Calculated properties

RPBE+D3 run on GeSn in Pmma, neutral germanium monovacancy (VGe), 32-atom cell, Ge-rich growth conditions (remark: doubtful: it includes the strain energy of another functional's geometry) finished: energy of formation = 1.07 eV
r2SCAN+D3(BJ) run on AlIn5N6 in P3m1, neutral native aluminum interstitial (Al_i), relative to the pure elements, supercell of 36 atoms finished: energy of formation = 2.67 eV
DFT (LDA) run on GaInO6Sc2 in R3, neutral copper interstitial (Cu_i), relative to the pure elements, supercell of 40 atoms (remark: doubtful: it includes the strain energy of another functional's geometry) finished: energy of formation = 4.00 eV
PW91 run on Si4Ge3C in P-43m, neutral C vacancy, 32-atom cell, from the pure elements (remark: doubtful: it includes the strain energy of another functional's geometry) finished: energy of formation = -0.01 eV
DFT (r2SCAN) run on C3Ge in P-4m2, neutral lithium interstitial (Li_i), 32-atom cell, C-rich growth conditions (remark: doubtful: it includes the strain energy of another functional's geometry) finished: energy of formation = 3.91 eV
SevenNet-0 (machine-learned potential) run on AlBa3NbO7 in I4mm, neutral oxygen monovacancy (VO) (site 5 of 5), relative to the pure elements, supercell of 24 atoms finished: energy of formation = 5.03 eV
r2SCAN+D3(BJ) run on GeO6Si2 in C2, neutral oxygen monovacancy (VO) (site 2 of 3), relative to the pure elements, supercell of 36 atoms (remark: doubtful: it includes the strain energy of another functional's geometry) finished: energy of formation = 5.96 eV
r2SCAN+D3(BJ) run on HfO4Si in F-43m, neutral silicon monovacancy (VSi), relative to the pure elements, supercell of 24 atoms (remark: doubtful: it includes the strain energy of another functional's geometry) finished: energy of formation = 17.91 eV